- aqueous cleavage of the Ge-S bond of Ge(OH)3-SGeH3 (a cluster model of sulfur-passivated germanium) by F⁻, 3 further explicit waters, etchant at 1 mol/L, associative path: ωB97M-V/C-PCM//B3LYP-D4 (remark: this method missed its lab check) ΔG(separated reactants → reactant complex) at 25 °C 6.8 kJ mol⁻¹, ΔG<sub>TS1</sub> relative to the sum of the isolated reactants (Ge–F bond making, T = 25 °C) 26.2 kJ mol⁻¹, Gibbs free energy of the intermediate (adduct) relative to the separated reactants at 25 °C 0.2 kJ mol⁻¹, ΔG‡(TS2) with respect to the separated reactants for Ge–S bond scission at 25 °C 25.0 kJ mol⁻¹, free energy of the product complex with respect to the isolated reactants at 25 °C 17.4 kJ mol⁻¹
- the aqueous cleavage of the Si-N bond of Si(OH)2-NH in the ring Si(OH)2NH(SiH2NH)2 (a cluster model of silicon nitride) by acid hydrolysis with H3O⁺, 3 further explicit waters, etchant at 1 mol/L, associative path: PBE0-D3(BJ)/SMD//B3LYP-D4 (remark: this method missed its lab check) ΔG(separated reactants → reactant complex) at 25 °C 13.3 kJ mol⁻¹, ΔG<sub>TS1</sub> relative to the sum of the isolated reactants (Si–O bond making, T = 25 °C) 37.3 kJ mol⁻¹, free energy of intermediate 1 (adduct) at 25 °C with respect to the separated reactants 25.6 kJ mol⁻¹, ΔG(separated reactants → adduct Int2) at 25 °C 40.0 kJ mol⁻¹, free energy of the product complex with respect to the isolated reactants at 25 °C -48.7 kJ mol⁻¹
- acid hydrolysis of the Si–O bond in the SiO<sub>2</sub> cluster model SiF<sub>3</sub>-OSi(OH)F<sub>2</sub> by aqueous H<sub>3</sub>O⁺, 3 further explicit waters, etchant at 1 mol/L, associative path: r²SCAN-D4/SMD//B3LYP-D4 (remark: this method missed its lab check; probably too high, as the hydronium must stay beside the bond) ΔG(separated reactants → reactant complex) at 25 °C 25.8 kJ mol⁻¹, ΔG<sub>TS1</sub> relative to the sum of the isolated reactants (Si–O bond making, T = 25 °C) 48.5 kJ mol⁻¹, Gibbs free energy of the intermediate (adduct) relative to the separated reactants at 25 °C 37.6 kJ mol⁻¹, Gibbs free energy ΔG at 25 °C of the second transition state, involving cleavage of the Si–O bond and 2 hydrogen transfers, referenced to infinitely separated reactants 60.7 kJ mol⁻¹, free energy of the product complex with respect to the isolated reactants at 25 °C 46.7 kJ mol⁻¹
- cleavage of the Si-N bond in SiF<sub>3</sub>-NHSiH<sub>3</sub> (Si3N4 cluster model) by aqueous HF in the presence of HCl, 3 further explicit waters, etchant at 1 mol/L, its parts already together, associative path: LC-ωPBE-D3(BJ)/SMD//B3LYP-D4 (remark: this method missed its lab check) ΔG(separated reactants → reactant complex) at 25 °C 22.5 kJ mol⁻¹, ΔG<sub>TS1</sub> relative to the sum of the isolated reactants (Si–F bond making, T = 25 °C) 38.0 kJ mol⁻¹, free energy of intermediate 1 (adduct) at 25 °C with respect to the separated reactants 24.1 kJ mol⁻¹, ΔG(separated reactants → adduct Int2) at 25 °C -23.9 kJ mol⁻¹, ΔG(25 °C) for separated reactants → TS3 (H transfer accompanying Si–O formation) -15.0 kJ mol⁻¹, G(INT3, adduct) − G(separated reactants) at 25 °C -46.7 kJ mol⁻¹
- hydrolytic cleavage of the silicon–carbon bond in Si(OH)<sub>3</sub>-CH(SiH<sub>3</sub>)<sub>2</sub> (a molecular model for SiC or SiCO) by liquid water, 3 further explicit waters, in pure water, associative path: r²SCAN-D4/SMD//B3LYP-D4 (remark: this method missed its lab check) ΔG(separated reactants → reactant complex) at 25 °C 5.9 kJ mol⁻¹, Gibbs free energy of the intermediate (adduct) relative to the separated reactants at 25 °C 94.3 kJ mol⁻¹, ΔG‡ of TS2 for Si–C cleavage with 3 H transfers at 25 °C, measured from the separated reactants 138.5 kJ mol⁻¹, free energy of the product complex with respect to the isolated reactants at 25 °C -72.4 kJ mol⁻¹
- aqueous cleavage of the Si-O bond of Si(OH)2(O⁻)-OSiH3 (a cluster model of SiO2 in an alkali) by water, 3 further explicit waters, in pure water, associative path: ωB97M-V/SMD//B3LYP-D4 (remark: this method missed its lab check) ΔG(separated reactants → reactant complex) at 25 °C -16.3 kJ mol⁻¹, ΔG<sub>TS1</sub> relative to the sum of the isolated reactants (Si–O bond making, T = 25 °C) 35.7 kJ mol⁻¹, Gibbs free energy of the intermediate (adduct) relative to the separated reactants at 25 °C 6.2 kJ mol⁻¹, ΔG‡(TS2) with respect to the separated reactants for Si–O bond scission at 25 °C 27.6 kJ mol⁻¹, free energy of the product complex with respect to the isolated reactants at 25 °C -13.2 kJ mol⁻¹
- the aqueous cleavage of the Hf-O bond of Hf(OH)2F-OHf(OH)3 (a cluster model of HfO2) by acid hydrolysis with H3O⁺, 3 further explicit waters, etchant at 1 mol/L, hydrolysis: LC-ωPBE-D3(BJ)/SMD//B3LYP-D4 (remark: this method missed its lab check; includes the metal's uptake of water; the metal may hold too few waters; forms with a further bridge, which can be much lower, were left out) ΔG(separated reactants → reactant complex) at 25 °C -139.3 kJ mol⁻¹, activation free energy ΔG‡ for breaking the Hf-O bond at 25 °C (referenced to infinitely separated reactants) -75.2 kJ mol⁻¹, free energy of the product complex with respect to the isolated reactants at 25 °C -95.2 kJ mol⁻¹
- Si–O bond scission in aqueous Si(OSiH<sub>3</sub>)(OH)<sub>2</sub>-OSiH<sub>3</sub>, a molecular model of SiO<sub>2</sub>, by H2O with the aid of NH<sub>3</sub>, 3 further explicit waters, etchant at 1 mol/L, associative path: LC-ωPBE-D3(BJ)/SMD//B3LYP-D4 (remark: this method missed its lab check) ΔG(separated reactants → reactant complex) at 25 °C 7.5 kJ mol⁻¹, ΔG<sub>TS1</sub> referenced to the separate reactants (Si–O bond making and H transfer, T = 25 °C) 54.4 kJ mol⁻¹, Gibbs free energy of the intermediate (adduct) relative to the separated reactants at 25 °C 34.4 kJ mol⁻¹, ΔG‡(TS2) with respect to the separated reactants for Si–O bond scission at 25 °C 69.1 kJ mol⁻¹, free energy of the product complex with respect to the isolated reactants at 25 °C 20.1 kJ mol⁻¹
- oxidation in water of the germanium–hydrogen bond of GeH(GeH<sub>3</sub>)<sub>2</sub>-H, a cluster representing germanium, by H<sub>2</sub>O<sub>2</sub>, 4 further explicit waters, etchant at 1 mol/L, one-step oxidation: LC-ωPBE-D3(BJ)/SMD//B3LYP-D4 (remark: this method missed its lab check) ΔG(separated reactants → reactant complex) at 25 °C 25.8 kJ mol⁻¹, transition-state free energy at 25 °C referenced to infinitely separated reactants (Ge–O and H–O bonds formed, Ge–H and O–O bonds broken, 3 H transferred) 179.3 kJ mol⁻¹, free energy of the product complex with respect to the isolated reactants at 25 °C -338.4 kJ mol⁻¹
- the aqueous cleavage of the Si-O bond of Si(CH3)2F-OSiH3 (a cluster model of a low-k organosilicate) by HF with H3O⁺, 3 further explicit waters, etchant at 1 mol/L, its parts already together, direct path with no adduct: ωB97M-V/C-PCM//B3LYP-D4 (remark: this method missed its lab check) ΔG(separated reactants → reactant complex) at 25 °C 35.3 kJ mol⁻¹, relative Gibbs energy of the TS at 25 °C (Si-F formation, Si-O cleavage and 3 H transfers, separated reactants = 0) 100.4 kJ mol⁻¹, free energy of the product complex with respect to the isolated reactants at 25 °C 21.6 kJ mol⁻¹
- aqueous cleavage of the Si-Si bond of SiH3-SiH3 (a cluster model of silicon) by HF with H3O⁺, 3 further explicit waters, etchant at 1 mol/L, its parts already together, direct path with no adduct: ωB97M-V/C-PCM//B3LYP-D4 (remark: this method missed its lab check) ΔG(separated reactants → reactant complex) at 25 °C 35.5 kJ mol⁻¹, ΔG‡ relative to separated reactants (Si-F forming, Si-Si breaking, 3 H transfers, 25 °C) 155.9 kJ mol⁻¹, free energy of the product complex with respect to the isolated reactants at 25 °C -56.0 kJ mol⁻¹
- Si–N bond-breaking reaction between H<sub>2</sub>SO<sub>4</sub> and SiF<sub>3</sub>-N(SiH<sub>3</sub>)<sub>2</sub> (silicon nitride in the cluster approximation) under aqueous conditions, 3 further explicit waters, etchant at 1 mol/L, its parts already together, associative path: ωB97M-V/C-PCM//B3LYP-D4 (remark: this method missed its lab check) ΔG(separated reactants → reactant complex) at 25 °C 35.6 kJ mol⁻¹, free energy of intermediate 1 (adduct) at 25 °C with respect to the separated reactants 47.2 kJ mol⁻¹, TS2 free energy referenced to the free reactants (H-transfer step, T = 25 °C) 50.7 kJ mol⁻¹, ΔG(separated reactants → adduct Int2) at 25 °C 31.7 kJ mol⁻¹, G(INT3, adduct) − G(separated reactants) at 25 °C 27.8 kJ mol⁻¹, Gibbs energy of the fourth transition state relative to the separated reactants (Si-O forms and H transfer, 25 °C) 50.0 kJ/mol